DFT results

We ran MACE-MPA-0 (machine-learned potential) on RhKS2 (R-3m, No. 166) and found that its volume per atom is 24.8 Å3/atom.
We ran DFT-r2SCAN on InLuSe2 (R3m, No. 160) (under biaxial strain of -1% in the (0001) plane) and found that its volume per atom is 27.2 Å3/atom.